Simulation summary

Calculations on TiVFe4 [F-43m] with r2SCAN yield a lightness in the CIE L*a*b* color space of 83, an a* value of 2, a yellowness (b*) of 8 and a CIE 1976 a,b chroma of 8.

With r2SCAN, we obtain for In₂RuSc₆ [P-62m] a lightness in the CIE L*a*b* color space of 70, an a* value of 5, a yellowness (b*) of -1 and a CIE 1976 a,b chroma of 5.

Calculations on IrRhLa₃ [C2/m] with r2SCAN yield a lightness in the CIE L*a*b* color space of 73, an a* value of 1, a yellowness (b*) of -2 and a CIE 1976 a,b chroma of 3.

Calculations on Zn₂PdMg₅ [I4/mcm] with r2SCAN yield a lightness in the CIE L*a*b* color space of 94, an a* value of 0.00, a yellowness (b*) of 4 and a CIE 1976 a,b chroma of 4.

Calculations on Au₂Ag₂CaBa [P-3m1] with r2SCAN yield a lightness in the CIE L*a*b* color space of 82, an a* value of -3, a yellowness (b*) of 3 and a CIE 1976 a,b chroma of 4.

Calculations on Dy4Co3Ga16 [P4/mmm] with r2SCAN yield a lightness in the CIE L*a*b* color space of 80, an a* value of 0.00, a yellowness (b*) of 0.00 and a CIE 1976 a,b chroma of 0.00.

With r2SCAN, we obtain for Pt₄Hf₃Si₄ [Immm] a lightness in the CIE L*a*b* color space of 74, an a* value of 1, a yellowness (b*) of 1 and a CIE 1976 a,b chroma of 2.

With r2SCAN, we obtain for Al₂La₈Si [C2/m] a lightness in the CIE L*a*b* color space of 83, an a* value of 0.00, a yellowness (b*) of 1 and a CIE 1976 a,b chroma of 1.

With r2SCAN, we obtain for NiRuP6 [C2/m] a lightness in the CIE L*a*b* color space of 74, an a* value of 1, a yellowness (b*) of -2 and a CIE 1976 a,b chroma of 2.

Calculations on Mo [Pm-3n] with r2SCAN yield a lightness in the CIE L*a*b* color space of 86, an a* value of 0.00, a yellowness (b*) of 4 and a CIE 1976 a,b chroma of 4.

Calculations on Ga₅Ni₂Hf [I4/mmm] with r2SCAN yield a lightness in the CIE L*a*b* color space of 79, an a* value of 1, a yellowness (b*) of 4 and a CIE 1976 a,b chroma of 4.

With r2SCAN, we obtain for SnAu₄Ag [C2/m] a lightness in the CIE L*a*b* color space of 90, an a* value of -1, a yellowness (b*) of 8 and a CIE 1976 a,b chroma of 8.